Crystal, Symmetry, Method, Result
FHHgO, Pmn2_1, r2SCAN, electronic contribution to the dielectric constant 4.13
HfZrPdH2, I4mm, r2SCAN, formation energy -0.58 eV atom⁻¹